Calculated properties

| Compound | System | Theory | Remark | d$_{TS}$(Hf–O), reacting atoms [Å] | Smaller reactive Cl-Hf separation at the transition state [Å] | max of the two reacting Cl-Hf distances at the TS [Å] |
|---|---|---|---|---|---|---|
| amorphous HfO$_{2}$ with 6.7 OH/nm² | reaction HfCl4 → HfCl3* + Cl* at a full inhibitor layer of pivalic acid (bound by tBuCOOH + OH* → C5H9O2* + H2O; 3.3 per nm²), in-plane cell area 1.19 nm² | r2SCAN+rVV10 | one patch of a glass that a learned potential made | 1.99 | 2.69 | 3.49 |